Computed values

C migration along the Σ9 (221)[1-10] symmetrical tilt grain boundary in fcc Ag by RPBE (remark: the same calculation in r2SCAN missed its lab check) -> energy of the substitutional C above the most stable state of C there 0.41 eV, energy of the interstitial C above the most stable state of C there 0.00 eV
amorphous form of Ga2O3, Ga atom (bonded to 4 O; 3.14 Å from the defect) at an O vacancy (charge +2; the missing O was bonded to 3 Ga; nearest metals Ga at 2.0 Å, Ga at 2.2 Å, Ga at 2.6 Å, Ga at 3.1 Å and Ga at 3.4 Å) by DFT (r2SCAN) (remark: such values missed their lab check; a learned potential made the glass) -> quadrupole coupling C_Q of ⁷¹Ga 12.2 MHz, field-gradient asymmetry η 0.38
(100) face of MgO with no preadsorbed species, etch step PF3(g) → F (on 2 Mg) + PF2 (on 2 Mg and 1 O), with the surface's Mg-O parted (PF3 breaking its P-F bond), supercell cross-section 1.41 nm² by r²SCAN+rVV10 (remark: the product is barely a minimum; charges from the smooth valence density) -> total Bader charge of the atoms that came from the gas (with the products adsorbed) -0.23 e
GaN(0001), with three Cl for every four top Ga atoms, reaction Ga* + Cl* + H2(g) → GaH* + HCl(g) at a top Ga atom (originally bonded to 3 N and 2 Cl), 1.05 nm² cell by HSE06-D3(BJ)//r²SCAN+rVV10 (remark: not checked against measurements; the polar slab has an unscreened field) -> reaction energy of the ligand's uptake 0.87 eV
the aqueous cleavage of the In-O bond of In(OH)2(H2O)-OIn(OH)2(H2O) (a cluster model of In2O3) by acetic acid, 3 further explicit waters, etchant at 1 mol/L, a path on which the metal first binds the new group by ωB97M-V/SMD//B3LYP-D4 (remark: this method missed its lab check; includes the metal's uptake of water; the metal may hold too few waters; forms with a further bridge, which can be much lower, were left out) -> Gibbs energy of the reactant complex relative to the separated reactants (25 °C) -72.9 kJ/mol, Gibbs energy of the first transition state relative to the separated reactants (In-O forms, 25 °C) -54.6 kJ/mol, Gibbs energy of the first intermediate relative to the separated reactants (with the bond whole and a new group other than water on the metal, 25 °C) -88.7 kJ/mol, Gibbs energy of the second transition state relative to the separated reactants (In-O forms, 25 °C) -76.7 kJ/mol, Gibbs energy of the second intermediate relative to the separated reactants (with the bond whole and a new group other than water on the metal, 25 °C) -96.4 kJ/mol, Gibbs energy of the third transition state relative to the separated reactants (In-O breaks, 25 °C) -58.6 kJ/mol
Ru(acac)3 adsorbed on amorphous HfO2 with 6.7 OH per nm², 0.42 intact molecules per nm² by r²SCAN+rVV10 (remark: not checked against measurements; partly dissociated, with a bond stretched by over 18%; one small patch, and a learned potential made the glass) -> adsorption energy (negative if bound) -1.72 eV
gallium vacancy in the vicinity of the interface between a pseudomorphic Al0.5Ga0.5N layer and GaN(0001), 3.6 Å deep in GaN from interface 1, the Ga-polar (0001) face of GaN in contact with Al0.5Ga0.5N, 4-fold N coordinated by hybrid DFT (HSE06) (remark: one site in one model; the defect moves or rebonds away from this site) -> net spin moment (charge state +2) 1 μB, shortest distance across the vacancy, N-N (charge state +2) 1.43 Å, largest Hirshfeld spin of one atom, on N (charge state +2) 0.42 μB
wurtzite AlN with Fe on 16.7% of the cation sites, stress-free, one quasi-random Al40Fe8N48 cell, lowest unconstrained path found for polarization reversal in 48 formula units by DFT (r2SCAN) (remark: not checked against measurements; an electronic state is unsure) -> switching barrier 83.0 meV per formula unit
quartz (SiO2) [No. 154], V_Si-P_Si associate, spin state with total moment 1 μB for defect charge 0 and 0 μB for defect charge -1, metastable form of the defect at charge -1 by hybrid DFT (HSE06) (remark: one vibration describes it poorly; such values missed their lab check) -> Huang Rhys factor (charge 0, from the geometry of charge -1) 59, effective phonon energy (charge 0, along the 0/-1 configuration coordinate) 30 meV, Huang Rhys factor (charge -1, from the geometry of charge 0) 49, effective phonon energy (charge -1, along the 0/-1 configuration coordinate) 44 meV, emission width at 0 K (hole capture at charge -1) 0.63 eV
InAl3As4 [P-43m], Ti on Al's site, an ordered alloy by DD-RSH-CAM (remark: this method missed its lab check on levels) -> zero phonon line (hole capture at charge -1) 1.55 eV, relaxation energy (hole capture at charge -1) 0.15 eV, mean phonon energy (hole capture at charge -1) 30 meV, lower bound on the Huang Rhys factor (hole capture at charge -1) 5.1, classical barrier to nonradiative capture (hole capture at charge -1) 3.22 eV, emission peak if radiative (hole capture at charge -1) 1.40 eV
gaseous SnH2(NMe2), name: (dimethylamido)dihydridotin by ωB97M-V//ωB97X-D3(BJ) (remark: spin-contaminated) -> N 2p share of the orbital emptied by vertical ionization 47 %, Sn 5p share of the orbital emptied by vertical ionization 26 %, H 1s share of the orbital emptied by vertical ionization 16 %, Sn 5s share of the orbital emptied by vertical ionization 8 %
hydrogen interstitial defect in a-In-Ti-O, In/Ti = 5/1, averaged over sites by HSE06 + transition-state theory with r²SCAN prefactors (remark: a learned potential made the glass; not checked against measurements; leaves out hops that are too fast for the theory, which lowers the mean) -> log10 of the lowest-barrier hop's rate per second (charge +1, the proton moves to another O, at 100 °C) 3.5, log10 of the lowest-barrier hop's rate per second (charge +1, the proton moves to another O, at 250 °C) 6.3, log10 of the lowest-barrier hop's rate per second (charge +1, the proton moves to another O, at 400 °C) 7.9
antipolar orthorhombic (Pbca) HfO2 with Al on 6.25% of the cation sites and P on 6.25% of the cation sites, stress-free, one quasi-random Hf28Al2P2O64 cell by r²SCAN+rVV10 (remark: not checked against measurements) -> calculated band gap (counting any defect levels) 4.32 eV
zinc-blende GaAs [F-43m], interstitial Mo, in the lowest form on its migration path by hybrid DFT (HSE06) (remark: the same calculation in r2SCAN missed its lab check) -> relaxation volume (charge +2, Fermi level at the valence band top) 12.5 Å³, relaxation volume (charge +2, Fermi level at the conduction band bottom) 50.0 Å³
F interstitial defect in amorphous In2O3, site where it relaxes to a fluoride ion in the -1 charge state, d(F–In) = 2.30, 2.33, 2.35 Å, EF = EC, μ_F = ½E(F2) by DD-PBE0 (remark: a learned potential made the glass; not checked against measurements; one site in one model) -> formation energy (charge -1) -2.87 eV
β-Si3N4(0001) with 6.0 NH2 and 6.0 NH per nm², C atom (in C4H13N2Si; bonded to 2 H, N and C; one of 2 alike) of the adsorbed product of the step N-SiH2(NEt2)* + NH2 → N-SiH(NH2)(NEt2)* + H (earlier: SiH2(NEt2)2 binds at N-H and loses NEt2 as HNEt2), coverage 0.67 per nm² by PBEsol ΔSCF on r²SCAN+rVV10 geometries (remark: its lab check passed, but had no case like this; the product may have lower forms) -> core-level C 1s binding energy (from the vacuum level of the adsorbate-free surface, calibrated to one measured line) 289.93 eV